First-principles data

Cu₂SiO₄ (#122) by r2SCAN (remark: without LO-TO splitting) => highest zone-center phonon frequency 896 cm-1